Computed values

DFT-LDA gives the point defect Bi_{Sn} in lead tin oxide PbSnO3 (space group #148) (substituted fraction x = 1/8) (remark: doubtful: it includes the strain energy of another functional's geometry) a substitution energy of 3.3 eV.
HSE06 hybrid DFT gives a neutral He interstitial in ZnIn2GeO6 (space group R3) (40-atom cell, from the pure elements) (remark: doubtful: it includes the strain energy of another functional's geometry) a defect formation energy of 1.4 eV.
HSE06 hybrid DFT gives the point defect La_{Sr} (site 3 of 3) in strontium gold germanide Sr5Au4Ge (space group #123) (substituted fraction x = 1/20) (remark: doubtful) a substitution energy of -0.5 eV.
DFT (PBEsol) predicts that the point defect Ga_{Al}^{0} (site 1 of 7) in Al7GaN4P4 (space group #8) (48-atom host supercell) has a calculated gap between filled and empty levels of 0.000 eV.
HSE12s gives the (10-10) facet of intermetallic MgScGa (space group #194) (8.2 Å thick layer) (remark: doubtful: it includes the strain energy of another functional's geometry) a surface energy of 1.6 J/m².
BEEF-vdW predicts that Pb substituting for Cu (6-fold site) in CaCu4P2 (space group R-3m) (1 in 16) has a density of states within about 0.4 eV of the Fermi level of 0.180 states/eV per atom.
EV93 gives the (110) facet of intermetallic CrIr5 (space group #123) (5.7 Å thick layer) a net moment of 0.3 μB per atom.
HSE06 hybrid DFT predicts that ScTi3Ni8 (space group R3m) (remark: doubtful: it includes the strain energy of another functional's geometry) has an energy of formation of -0.3 eV per atom.